r2SCAN meta-GGA run on zinc-blende AlAs in No. 216, As-site Br, 1 of 27 replaced finished: lattice constant a = 5.688 Å, mean distance from the doped site to its 4 nearest neighbours = 2.750 Å, change in volume per atom = 0.527 %
r2SCAN meta-GGA run on Hf₈C₃N₂ in #12, Se incorporated on the C sublattice (Se_C) (site 2 of 2), substitution level 1/6 finished: lattice constant a = 11.36 Å, lattice constant b = 6.563 Å, lattice constant c = 5.707 Å, mean distance from the doped site to its 6 nearest neighbours = 2.494 Å, change in volume per atom = 3.549 %
r2SCAN meta-GGA run on FeCuBi2O6 in R3 (remark: not the ground state; doubtful) finished: lattice constant a = 5.519 Å, lattice constant c = 13.66 Å
r2SCAN meta-GGA run on Hg3ZnTe4 in R3m, In substituting for Hg (site 3 of 3), 1 in 12 finished: lattice constant a = 4.569 Å, lattice constant c = 45.22 Å, mean distance from the doped site to its 4 nearest neighbours = 2.845 Å, change in volume per atom = 0.964 %
r2SCAN meta-GGA run on InGaP₂ in #160 finished: lattice constant a = 4.014 Å, lattice constant c = 79.05 Å
r2SCAN meta-GGA run on TiIr₂In in #139, Hf incorporated on the Ti sublattice (Hf_Ti), doped with 12.5% hafnium finished: lattice constant a = 4.211 Å, lattice constant c = 7.144 Å, mean distance from the doped site to its 12 nearest neighbours = 2.865 Å, change in volume per atom = 0.948 %
r2SCAN meta-GGA run on Zr₄C₂SbS in #187, Hf incorporated on the Zr sublattice (Hf_Zr) (site 1 of 2), substitution level 1/16 finished: lattice constant a = 3.436 Å, lattice constant c = 13.09 Å, mean distance from the doped site to its 3 nearest neighbours = 2.293 Å, change in volume per atom = -0.244 %
r2SCAN meta-GGA run on MgZnSSe in #8 finished: lattice constant a = 14.78 Å, lattice constant b = 4.007 Å, lattice constant c = 9.551 Å